First-principles data

MnPdAs (space group Pnma) was studied in DFT (r2SCAN), where its bulk modulus equals 115 GPa. MgBeSi2N4 (space group I-4) was studied in r2SCAN+rVV10, where its bulk modulus equals 211 GPa. Within DFT (r2SCAN), NaAgSe (space group P4/nmm) is found to have a bulk modulus of 40 GPa. Within r2SCAN+U, NaMnScO3 (space group R3m) is found to have a bulk modulus of 112 GPa. MgAu (space group P42/mmc) was studied in DFT (r2SCAN), where its bulk modulus equals 95 GPa. Within DFT (r2SCAN), Li3Nb3Mo4B20 (space group P2/m) is found to have a bulk modulus of 246 GPa. NiTh4N4 (space group I4/mmm) was studied in DFT (r2SCAN), where its bulk modulus equals 172 GPa. Within DFT (r2SCAN), Fe2RuPd (space group Fm-3m) is found to have a bulk modulus of 207 GPa. Within DFT (r2SCAN), Nb5N6 (space group P63/mcm) is found to have a bulk modulus of 288 GPa. NbS3-HP was studied in r2SCAN+rVV10, where its bulk modulus equals 47 GPa. Within DFT (r2SCAN), FeB2 (space group Pnma) is found to have a bulk modulus of 327 GPa. CrMn2GeC (space group Cmcm) was studied in DFT (r2SCAN), where its bulk modulus equals 130 GPa.